Relaxed structures from a DFT study of interstitial Li near the interface of amorphous Al2O3 on amorphous InGa3Zn2O8

They can include metastable forms and reference structures, such as a clean host or a free molecule. Learned potentials proposed many of the starting structures, and made any amorphous part.

A periodic cell (Al52Ga30In10LiO158Zn20, charge +1), relaxed in r2SCAN:
271
Lattice="11 0 0 0 11 0 0 0 25.3497" pbc="T T T"
Ga 8.381 3.702 0.239
O 7.898 9.437 0.164
Li 7.891 6.289 0.343
O 0.235 9.909 0.253
In 2.538 3.938 0.46
Zn 3.579 0.675 0.675
Zn 7.619 0.358 0.766
O 6.195 7.106 0.891
Ga 9.576 9.09 0.94
Ga 5.577 5.246 0.992
O 3.733 5.565 1.071
Ga 3.205 7.364 1.063
O 5.822 3.191 1.181
O 1.392 7.749 1.215
O 8.993 5.307 1.321
In 10.983 6.149 1.303
O 9.024 2.675 1.63
O 2.998 2.303 1.673
Zn 10.98 2.818 1.732
O 3.257 10.071 1.677
O 0.361 0.915 1.782
Zn 1.379 9.979 1.905
O 6.276 0.352 2.179
O 8.963 10.528 2.154
O 0.849 4.422 2.321
O 9.832 7.767 2.336
Ga 6.029 2.097 2.626
O 3.975 7.817 2.702
O 5.976 5.445 2.851
Zn 8.386 6.406 3.02
Ga 10.224 0.369 3.223
Zn 8.742 3.609 3.282
Ga 5.657 7.252 3.276
O 7.311 7.963 3.372
Ga 3.822 9.835 3.406
Ga 2.822 2.019 3.465
In 7.264 10.011 3.515
O 0.349 9.842 3.612
O 0.977 6.698 3.812
O 7.277 2.446 3.936
O 4.644 2.515 3.875
Ga 10.754 8.071 3.949
O 2.812 0.321 4.048
Zn 4.778 4.552 3.991
Ga 1.271 4.789 4.096
O 9.995 1.904 4.276
Zn 2.84 7.108 4.34
O 8.768 5.131 4.392
O 5.378 9.775 4.37
O 1.743 2.925 4.593
O 3.091 5.18 4.689
O 8.709 10.704 4.905
O 2.925 8.914 4.984
O 5.037 7.203 5.098
Zn 1.597 10.358 5.135
Ga 8.292 1.53 5.229
Ga 5.466 2.41 5.591
O 10.049 7.982 5.613
O 5.896 4.217 5.677
O 0.522 4.697 5.833
Zn 10.688 2.917 5.895
Ga 4.593 8.856 5.948
O 6.637 1.094 6.089
In 7.804 4.932 6.295
Zn 4.801 5.884 6.419
O 8.751 2.831 6.535
In 2.432 3.857 6.558
Zn 10.744 6.326 6.607
O 4.014 2.406 6.74
In 9.134 9.559 6.688
O 0.546 10.289 6.688
O 4.521 10.444 6.972
O 7.09 9.153 7.163
O 1.375 7.044 7.422
Ga 6.299 10.788 7.41
O 0.945 2.455 7.455
O 9.213 5.712 7.52
O 6.316 6.029 7.63
Zn 1.484 0.576 7.782
O 3.654 5.085 7.752
O 4.217 8.043 7.765
Ga 0.866 8.723 7.755
O 8.847 0.223 8.101
O 10.126 8.79 8.441
Ga 4.431 1.919 8.46
In 8.042 2.199 8.52
O 6.121 1.177 8.687
Zn 2.889 6.702 8.709
Ga 3.85 9.783 8.657
In 6.193 7.828 8.761
O 3.144 0.726 8.892
Ga 5.442 4.834 8.928
O 2.02 9.529 8.888
O 7.13 4.009 9.019
Ga 0.374 2.742 9.23
Zn 8.788 5.125 9.292
O 9.653 3.223 9.555
O 5.513 9.729 9.568
O 0.254 0.874 9.714
O 4.509 3.297 9.664
O 1.62 3.966 9.818
Ga 9.588 10.944 9.81
Ga 9.517 7.902 9.917
O 4.867 6.308 9.95
O 7.788 7.326 9.972
Zn 1.916 0.042 10.37
O 10.062 6.232 10.411
Zn 6.293 0.249 10.564
O 8.203 1.021 10.569
O 2.104 6.936 10.601
Ga 3.089 3.355 10.822
O 9.813 9.477 10.977
In 0.761 5.403 11.199
O 3.029 9.804 11.294
O 2.453 1.756 11.495
In 9.164 2.607 11.689
Zn 7.87 6.324 11.736
Ga 4.46 6.371 11.757
Ga 2.211 8.3 11.874
O 5.318 1.039 12.046
O 3.542 4.686 12.034
O 0.013 3.539 12.063
O 8.198 4.465 12.127
O 6.099 6.912 12.403
Zn 3.678 0.175 12.512
O 10.291 1.056 12.801
Ga 1.066 1.562 12.763
Ga 9.873 9.123 12.839
O 3.509 7.481 12.956
O 8.524 7.85 12.963
O 0.651 8.35 12.982
O 0.685 5.662 13.3
Ga 6.19 1.878 13.392
O 1.966 0.061 13.467
Ga 6.761 8.254 13.527
O 8.036 2.123 13.617
O 5.991 3.688 13.668
Al 0.166 4.078 13.837
Zn 4.108 4.14 13.762
Al 7.832 4.105 13.822
O 6.587 10.05 13.761
O 1.38 2.796 14.035
Al 0.736 7.089 14.271
O 9.729 10.035 14.433
Ga 9.46 0.951 14.572
O 9.547 4.044 14.584
O 7.512 5.62 14.789
Al 3.769 7.521 14.788
O 4.219 5.722 15.001
O 5.532 1.375 15.106
O 5.785 7.632 15.079
O 3.403 9.323 15.071
Al 2.032 10.489 15.106
O 2.123 6.846 15.274
O 10.366 7.301 15.326
Al 6.5 10.86 15.296
O 3.322 3.45 15.51
Al 5.892 5.807 15.613
Al 8.806 6.509 15.707
Al 1.522 2.525 15.807
O 8.091 0.388 15.904
O 10.574 1.921 15.876
O 0.855 4.314 15.872
Al 2.56 5.16 15.851
Al 9.983 9.012 15.94
O 2.339 0.958 16.03
O 0.721 9.671 16.024
O 8.298 8.228 16.076
Al 4.832 2.717 16.152
Al 9.872 3.592 16.368
O 5.86 4.145 16.474
O 5.78 9.831 16.508
Al 6.623 8.233 16.718
Al 4.112 9.382 16.709
O 8.169 2.901 16.947
O 9.056 5.212 16.93
O 4.13 7.675 17.021
O 6.736 6.394 17.175
Al 7.382 4.451 17.351
Al 8.059 1.24 17.459
O 2.664 5.327 17.602
O 4.395 1.97 17.652
O 2.982 10.214 17.658
O 1.643 2.588 17.758
Al 1.223 9.644 17.751
Al 2.774 1.045 17.895
Al 2.957 7.001 18.144
O 10.274 9.14 18.091
O 10.421 3.497 18.187
O 1.492 7.982 18.231
O 6.626 0.662 18.323
Al 1.292 4.357 18.333
O 6.938 8.575 18.444
O 9.451 0.839 18.48
Al 0.021 1.826 18.518
O 0.999 0.234 18.566
O 0.225 5.753 18.61
Al 9.56 5.082 18.941
Al 7.343 6.873 18.913
Al 10.846 7.466 18.944
O 7.596 4.807 19.08
O 9.089 6.892 19.082
Al 5.22 1.602 19.202
Al 6.473 10.109 19.335
Al 9.539 10.264 19.331
O 3.485 0.972 19.666
O 4.85 9.381 19.702
O 3.557 6.827 19.78
O 6.02 2.97 20.133
O 1.993 4.257 20.069
O 6.071 6.492 20.103
O 0.575 1.918 20.236
O 8.035 10.083 20.221
Al 1.091 0.17 20.454
Al 6.253 4.749 20.51
O 5.809 0.517 20.624
O 2.214 9.758 20.605
O 9.871 4.707 20.669
O 0.272 7.529 20.672
Al 5 7.858 20.67
O 10.538 10.35 20.749
Al 3.882 10.52 20.67
Al 3.03 5.522 20.819
Al 1.4 3.046 21.244
O 4.47 4.68 21.446
Al 6.635 1.882 21.47
Al 0.129 5.843 21.502
Al 1.812 8.161 21.532
O 6.318 8.57 21.733
O 1.872 6.256 21.923
O 3.671 8.158 21.926
Al 7.678 9.585 21.882
O 8.319 2.358 21.979
O 7.275 4.903 22.036
Al 8.973 4.23 22.154
O 1.103 0.42 22.261
O 2.782 2.471 22.267
O 0.493 3.975 22.404
O 4.003 10.936 22.485
Al 10.717 10.207 22.561
Al 4.211 3.434 22.679
O 9.875 6.052 22.745
O 9.19 9.099 22.681
O 7.175 0.085 22.881
O 5.706 2.496 22.861
Al 2.569 0.838 23.044
O 0.869 8.83 23.042
Al 8.497 1.329 23.436
Al 6.661 5.796 23.435
Al 9.378 7.526 23.476
Al 4.242 7.913 23.54
Al 5.447 10.791 23.534
O 5.107 6.436 23.65
O 10.021 0.5 23.852
O 9.336 3.802 23.959
O 7.708 7.149 24.016
Al 0.103 3.974 24.086
O 5.38 9.157 24.237
O 4.121 3.521 24.447
O 2.132 0.565 24.696
O 2.899 8.026 24.678
Al 5.72 2.565 24.771
Al 1.066 8.409 24.798
O 5.146 0.864 24.897
O 7.582 1.935 24.86
O 6.832 4.695 24.892
O 0.982 5.176 25.023
O 10.284 7.683 25
Al 6.673 8.277 25.028
O 0.535 2.599 25.113
Al 0.412 0.766 25.198

A periodic cell (Al52Ga30In10LiO158Zn20, net moment 1 μB), relaxed in r2SCAN:
271
Lattice="11 0 0 0 11 0 0 0 25.3497" pbc="T T T"
Ga 8.386 3.704 0.226
O 7.905 9.443 0.152
O 0.245 9.907 0.24
Li 7.888 6.286 0.33
In 2.537 3.94 0.463
Zn 3.585 0.674 0.682
Zn 7.643 0.374 0.772
O 6.194 7.099 0.864
Ga 9.582 9.092 0.935
Ga 5.579 5.245 0.993
O 3.736 5.569 1.059
Ga 3.211 7.369 1.066
O 5.816 3.197 1.173
O 1.396 7.746 1.209
O 8.996 5.304 1.298
In 10.989 6.145 1.309
O 9.029 2.668 1.608
O 3.003 2.302 1.67
Zn 10.983 2.811 1.732
O 3.262 10.059 1.667
O 0.365 0.908 1.777
Zn 1.382 9.986 1.907
O 8.973 10.532 2.14
O 6.278 0.358 2.165
O 0.863 4.415 2.308
O 9.834 7.769 2.328
Ga 6.027 2.102 2.621
O 3.981 7.814 2.705
O 5.978 5.451 2.848
Zn 8.384 6.411 3.001
Ga 10.223 0.366 3.233
Zn 8.764 3.604 3.271
Ga 5.66 7.253 3.296
O 7.311 7.972 3.343
Ga 3.825 9.832 3.401
Ga 2.822 2.021 3.464
In 7.265 10.021 3.509
O 0.354 9.838 3.612
O 0.975 6.695 3.792
O 4.644 2.515 3.873
O 7.285 2.459 3.915
Ga 10.753 8.067 3.947
O 2.811 0.316 4.035
Zn 4.777 4.553 3.989
Ga 1.273 4.785 4.09
O 9.998 1.927 4.257
Zn 2.833 7.109 4.337
O 8.782 5.142 4.367
O 5.38 9.774 4.367
O 1.745 2.928 4.591
O 3.091 5.189 4.683
O 8.728 10.72 4.882
O 2.932 8.91 4.983
O 5.057 7.203 5.108
Zn 1.603 10.354 5.137
Ga 8.292 1.546 5.215
Ga 5.454 2.415 5.596
O 10.057 7.987 5.617
O 5.896 4.22 5.67
O 0.521 4.708 5.826
Zn 10.689 2.923 5.893
Ga 4.601 8.857 5.949
O 6.636 1.095 6.064
In 7.817 4.949 6.265
Zn 4.817 5.876 6.424
O 8.74 2.852 6.52
In 2.428 3.871 6.57
Zn 10.751 6.332 6.612
O 4.004 2.404 6.745
In 9.14 9.57 6.678
O 0.572 10.291 6.706
O 4.526 10.448 6.975
O 7.092 9.153 7.158
Ga 6.312 10.797 7.392
O 0.936 2.47 7.454
O 9.21 5.729 7.518
O 1.362 7.048 7.464
O 6.334 6.017 7.638
Zn 1.501 0.607 7.763
O 3.667 5.089 7.761
O 4.229 8.043 7.756
Ga 0.871 8.737 7.786
O 8.837 0.239 8.076
Ga 4.428 1.915 8.464
In 8.033 2.212 8.504
O 10.124 8.846 8.476
O 6.119 1.172 8.682
Zn 2.911 6.716 8.704
Ga 3.86 9.781 8.658
In 6.205 7.827 8.756
O 3.137 0.723 8.903
Ga 5.451 4.832 8.94
O 2.042 9.494 8.936
O 7.131 4.008 9.092
Ga 0.367 2.743 9.234
Zn 8.789 5.13 9.283
O 9.643 3.223 9.545
O 5.503 9.711 9.592
O 0.25 0.873 9.719
O 4.513 3.29 9.674
O 1.633 3.967 9.806
Ga 9.591 10.919 9.778
Ga 9.52 7.907 9.929
O 4.873 6.315 9.95
O 7.794 7.321 9.987
Zn 1.901 0.033 10.372
O 10.085 6.237 10.395
Zn 6.296 0.236 10.561
O 8.203 0.992 10.564
O 2.161 6.947 10.633
Ga 3.092 3.357 10.824
O 9.815 9.475 11.001
In 0.794 5.425 11.16
O 3.014 9.831 11.343
O 2.453 1.775 11.535
In 9.13 2.584 11.657
Zn 7.851 6.312 11.736
Ga 4.433 6.389 11.746
Ga 2.214 8.319 11.905
O 5.324 1.046 12.048
O 0.003 3.524 11.979
O 3.526 4.696 12.04
O 8.234 4.468 12.161
O 6.084 6.903 12.411
Zn 3.67 0.214 12.522
O 10.289 1.099 12.84
Ga 1.069 1.591 12.799
Ga 9.864 9.109 12.851
O 3.507 7.486 12.983
O 8.517 7.833 12.983
O 0.652 8.346 13.01
O 0.638 5.654 13.286
Ga 6.185 1.885 13.395
O 1.959 0.1 13.503
Ga 6.751 8.248 13.526
O 8.029 2.132 13.638
O 5.989 3.696 13.674
Al 0.065 4.066 13.686
Al 7.831 4.095 13.84
Zn 4.11 4.159 13.761
O 6.587 10.044 13.767
O 1.293 2.869 14.083
Al 0.726 7.068 14.277
O 9.728 10.031 14.442
Ga 9.46 0.951 14.589
O 9.564 4.048 14.608
O 7.516 5.609 14.805
Al 3.763 7.514 14.809
O 4.225 5.719 15.023
O 5.529 1.374 15.11
O 5.789 7.628 15.088
O 3.386 9.319 15.083
Al 2.021 10.493 15.126
O 2.115 6.808 15.275
O 10.366 7.292 15.341
Al 6.5 10.86 15.297
O 3.316 3.443 15.503
Al 5.896 5.802 15.624
Al 8.804 6.504 15.723
Al 1.486 2.526 15.847
O 8.09 0.382 15.911
O 10.568 1.913 15.91
Al 2.584 5.146 15.888
Al 9.982 9.006 15.947
O 2.327 0.967 16.042
O 0.714 9.671 16.041
O 0.891 4.297 16.141
O 8.299 8.223 16.089
Al 4.824 2.712 16.155
Al 9.886 3.589 16.398
O 5.857 4.138 16.483
O 5.777 9.831 16.508
Al 6.62 8.231 16.722
Al 4.108 9.391 16.712
O 8.163 2.893 16.947
O 9.05 5.204 16.942
O 4.128 7.684 17.019
O 6.733 6.39 17.183
Al 7.379 4.439 17.359
Al 8.06 1.233 17.467
O 2.727 5.335 17.633
O 4.391 1.963 17.656
O 2.974 10.214 17.662
O 1.636 2.542 17.811
Al 1.216 9.636 17.767
Al 2.768 1.041 17.913
O 10.271 9.125 18.102
O 10.389 3.475 18.223
Al 1.265 4.364 18.221
Al 2.97 7.009 18.158
O 1.496 7.975 18.237
O 6.623 0.653 18.324
O 6.934 8.572 18.448
O 9.445 0.827 18.493
O 0.982 0.21 18.594
Al 0.016 1.818 18.553
O 0.209 5.753 18.583
Al 7.339 6.869 18.919
Al 10.843 7.453 18.948
Al 9.558 5.072 18.952
O 7.59 4.799 19.086
O 9.082 6.884 19.098
Al 5.218 1.591 19.203
Al 6.472 10.104 19.345
Al 9.542 10.253 19.34
O 3.49 0.958 19.673
O 4.847 9.376 19.701
O 3.559 6.843 19.796
O 1.964 4.269 20.038
O 6.021 2.958 20.127
O 6.066 6.487 20.105
O 8.036 10.074 20.224
O 0.56 1.898 20.27
Al 1.083 0.153 20.474
Al 6.243 4.74 20.507
O 5.816 0.507 20.624
O 2.209 9.745 20.605
O 9.872 4.699 20.676
O 0.279 7.507 20.672
Al 4.998 7.854 20.678
Al 3.874 10.503 20.677
Al 3.019 5.508 20.792
O 10.531 10.334 20.765
Al 1.403 3.06 21.22
O 4.46 4.664 21.419
Al 6.634 1.875 21.468
Al 0.144 5.821 21.513
Al 1.816 8.147 21.535
O 6.322 8.569 21.724
O 1.89 6.251 21.923
O 3.674 8.18 21.931
Al 7.68 9.582 21.886
O 8.316 2.354 21.971
O 7.27 4.899 22.03
Al 8.964 4.225 22.149
O 2.778 2.466 22.249
O 1.109 0.391 22.278
O 0.516 3.988 22.4
O 4.005 10.939 22.484
Al 10.716 10.194 22.576
Al 4.204 3.432 22.669
O 9.88 6.044 22.748
O 9.188 9.092 22.687
O 7.175 0.085 22.878
O 5.702 2.498 22.852
Al 2.572 0.841 23.046
O 0.865 8.808 23.041
Al 8.499 1.332 23.433
Al 6.659 5.795 23.428
Al 9.383 7.518 23.476
Al 4.244 7.91 23.54
Al 5.448 10.792 23.534
O 5.099 6.426 23.61
O 10.018 0.498 23.85
O 9.341 3.786 23.94
O 7.708 7.148 24.004
Al 0.108 3.974 24.079
O 5.386 9.155 24.229
O 4.114 3.521 24.435
O 2.14 0.574 24.698
O 2.905 8.026 24.676
O 7.576 1.94 24.848
Al 5.716 2.57 24.764
Al 1.07 8.4 24.799
O 5.141 0.87 24.888
O 6.832 4.691 24.878
O 0.98 5.178 25.015
O 10.286 7.681 24.999
Al 6.683 8.283 25.024
O 0.534 2.597 25.104
Al 0.418 0.765 25.199

A periodic cell (Al52Ga30In10LiO158Zn20, net moment 1 μB), relaxed in r2SCAN:
271
Lattice="11 0 0 0 11 0 0 0 25.3497" pbc="T T T"
O 7.856 9.388 0.207
O 0.26 9.888 0.228
Ga 8.354 3.789 0.254
Li 8.684 6.712 0.268
In 2.527 3.901 0.468
Zn 7.58 0.364 0.743
Zn 3.602 0.656 0.679
O 5.67 7.226 0.74
Ga 9.589 9.149 0.931
Ga 5.552 5.268 0.972
Ga 3.413 7.378 0.992
O 3.695 5.506 1.124
O 5.808 3.199 1.197
O 1.492 7.751 1.178
O 9.012 5.342 1.295
In 0.125 6.145 1.46
O 8.997 2.716 1.618
O 3.008 2.265 1.676
Zn 10.941 2.798 1.703
O 3.295 10.04 1.662
O 0.371 0.906 1.76
Zn 1.415 9.822 1.881
O 8.971 10.566 2.122
O 6.259 0.346 2.173
O 0.889 4.336 2.337
O 9.828 7.78 2.282
Ga 6.028 2.094 2.622
O 6.014 5.517 2.809
O 3.914 7.793 2.769
Zn 8.285 6.339 2.945
O 7.275 7.976 3.136
Ga 10.259 0.361 3.202
Zn 8.77 3.581 3.313
Ga 5.614 7.3 3.349
Ga 3.823 9.803 3.407
Ga 2.835 1.987 3.466
In 7.268 10.008 3.486
O 0.357 9.805 3.587
O 0.884 6.64 3.717
O 7.281 2.434 3.931
O 4.645 2.527 3.869
Zn 4.789 4.573 3.932
Ga 10.683 8.055 3.937
O 2.832 0.285 4.057
Ga 1.294 4.719 4.108
O 10.005 1.895 4.265
Zn 2.739 7.098 4.288
O 8.763 5.148 4.365
O 5.387 9.702 4.357
O 1.783 2.889 4.628
O 3.094 5.205 4.653
O 8.713 10.68 4.884
O 2.912 8.864 5.012
Zn 1.593 10.326 5.129
Ga 8.295 1.507 5.217
O 5.138 7.191 5.164
Ga 5.473 2.423 5.58
O 5.897 4.233 5.629
O 10.031 7.961 5.615
O 0.528 4.681 5.831
Zn 10.681 2.896 5.917
Ga 4.577 8.816 5.969
O 6.63 1.079 6.062
In 7.808 4.947 6.267
Zn 4.803 5.833 6.421
O 8.735 2.832 6.514
In 2.432 3.829 6.591
Zn 10.747 6.309 6.612
In 9.144 9.563 6.692
O 0.552 10.268 6.692
O 4.039 2.403 6.752
O 4.516 10.419 6.973
O 7.101 9.148 7.187
O 1.363 7.03 7.449
Ga 6.296 10.781 7.379
O 0.938 2.438 7.466
O 9.213 5.699 7.519
O 6.323 5.995 7.648
Zn 1.492 0.565 7.78
O 3.655 5.07 7.765
O 4.213 8.027 7.783
Ga 0.868 8.716 7.777
O 8.874 0.237 8.087
Ga 4.444 1.904 8.471
In 8.04 2.195 8.504
O 10.126 8.806 8.465
O 6.128 1.147 8.682
Zn 2.905 6.696 8.704
Ga 3.854 9.772 8.672
In 6.198 7.814 8.764
O 3.148 0.718 8.908
O 2.024 9.518 8.914
Ga 5.461 4.819 8.956
O 7.137 3.988 9.097
Ga 0.374 2.731 9.245
Zn 8.791 5.115 9.291
O 9.648 3.209 9.546
O 5.494 9.694 9.608
O 0.256 0.869 9.742
O 4.522 3.28 9.682
O 1.637 3.961 9.805
Ga 9.595 10.923 9.799
Ga 9.517 7.896 9.929
O 4.875 6.298 9.961
O 7.792 7.309 9.986
Zn 1.912 0.042 10.383
O 10.081 6.226 10.399
Zn 6.296 0.22 10.564
O 8.2 0.986 10.574
O 2.152 6.947 10.624
Ga 3.097 3.355 10.826
O 9.816 9.466 10.998
In 0.794 5.42 11.161
O 3.018 9.822 11.333
O 2.458 1.774 11.537
In 9.131 2.585 11.66
Zn 7.852 6.312 11.74
Ga 4.439 6.385 11.756
Ga 2.213 8.313 11.902
O 5.324 1.038 12.048
O 0.003 3.526 11.981
O 3.523 4.695 12.042
O 8.229 4.465 12.156
O 6.087 6.907 12.413
Zn 3.676 0.199 12.525
O 10.292 1.098 12.838
Ga 1.072 1.587 12.8
Ga 9.866 9.108 12.851
O 3.506 7.486 12.983
O 8.518 7.834 12.983
O 0.653 8.346 13.006
O 0.645 5.655 13.286
Ga 6.185 1.883 13.394
O 1.964 0.095 13.5
Ga 6.754 8.251 13.529
O 8.03 2.132 13.635
O 5.988 3.695 13.668
Al 0.072 4.067 13.69
Al 7.83 4.096 13.837
Zn 4.109 4.156 13.764
O 6.588 10.047 13.767
O 1.3 2.868 14.078
Al 0.728 7.07 14.276
O 9.728 10.034 14.439
Ga 9.461 0.954 14.588
O 9.563 4.051 14.601
O 7.515 5.613 14.796
Al 3.764 7.52 14.813
O 4.225 5.723 15.019
O 5.529 1.376 15.11
O 5.789 7.632 15.086
O 3.392 9.326 15.082
Al 2.027 10.499 15.128
O 2.116 6.814 15.276
O 10.366 7.298 15.337
Al 6.501 10.863 15.298
O 3.317 3.447 15.504
Al 5.896 5.805 15.62
Al 8.803 6.51 15.716
Al 1.487 2.531 15.844
O 8.092 0.386 15.909
O 10.57 1.92 15.903
Al 2.583 5.15 15.884
Al 9.983 9.013 15.946
O 2.33 0.976 16.04
O 0.715 9.68 16.037
O 0.889 4.303 16.123
O 8.299 8.228 16.084
Al 4.826 2.716 16.157
Al 9.884 3.596 16.391
O 5.859 4.142 16.478
O 5.778 9.833 16.508
Al 6.622 8.233 16.721
Al 4.109 9.396 16.717
O 8.165 2.9 16.94
O 9.05 5.21 16.933
O 4.122 7.686 17.012
O 6.734 6.393 17.177
Al 7.38 4.445 17.357
Al 8.058 1.242 17.463
O 2.721 5.337 17.629
O 4.392 1.975 17.66
O 2.97 10.226 17.656
O 1.636 2.554 17.808
Al 1.216 9.65 17.765
Al 2.772 1.053 17.914
Al 2.963 7.013 18.149
O 10.27 9.137 18.092
O 10.392 3.487 18.215
Al 1.258 4.373 18.221
O 1.494 7.986 18.228
O 6.62 0.661 18.313
O 6.931 8.571 18.446
O 9.448 0.844 18.483
Al 0.016 1.832 18.549
O 0.979 0.225 18.592
O 0.205 5.767 18.564
Al 9.557 5.083 18.946
Al 7.339 6.869 18.917
Al 10.84 7.464 18.934
O 7.598 4.806 19.082
O 9.082 6.895 19.092
Al 5.224 1.597 19.208
Al 6.467 10.109 19.334
Al 9.547 10.271 19.328
O 3.492 0.965 19.672
O 4.833 9.389 19.669
O 3.556 6.845 19.785
O 1.935 4.29 20.045
O 6.043 2.959 20.128
O 6.059 6.482 20.091
O 8.039 10.103 20.199
O 0.552 1.915 20.271
Al 1.075 0.173 20.472
Al 6.242 4.743 20.517
O 5.825 0.51 20.619
Al 5 7.861 20.646
O 2.189 9.761 20.59
O 9.883 4.707 20.668
O 0.278 7.519 20.657
Al 3.861 10.499 20.67
Al 3.018 5.514 20.787
O 10.525 10.35 20.763
Al 1.374 3.084 21.233
O 4.451 4.646 21.392
Al 6.652 1.876 21.474
Al 0.143 5.84 21.5
Al 1.81 8.163 21.519
O 6.337 8.588 21.662
O 1.891 6.269 21.919
O 3.67 8.23 21.884
Al 7.664 9.629 21.858
O 8.335 2.379 21.985
O 7.281 4.912 22.034
Al 8.975 4.244 22.15
O 1.101 0.401 22.279
O 2.754 2.49 22.252
O 0.488 4.012 22.422
O 3.995 10.975 22.467
Al 10.712 10.213 22.576
Al 4.2 3.434 22.661
O 9.86 6.085 22.713
O 9.161 9.137 22.674
O 5.699 2.499 22.845
O 7.179 0.129 22.856
Al 2.563 0.863 23.041
O 0.84 8.8 23.032
Al 8.51 1.359 23.449
Al 9.372 7.566 23.419
Al 6.676 5.791 23.452
O 5.12 6.448 23.464
Al 4.266 7.934 23.478
Al 5.444 10.849 23.51
O 10.019 0.5 23.866
O 9.322 3.85 23.969
Al 0.092 4.003 24.109
O 7.711 7.14 24.077
O 5.403 9.195 24.144
O 4.102 3.524 24.427
O 2.929 8.01 24.618
O 2.153 0.575 24.695
Al 5.73 2.616 24.77
Al 1.09 8.359 24.781
O 5.163 0.894 24.893
O 7.583 1.953 24.858
O 6.742 4.648 24.866
O 10.241 7.68 24.982
Al 6.603 8.271 25.03
O 0.539 2.6 25.094
O 0.96 5.189 25.069
Al 0.439 0.758 25.21
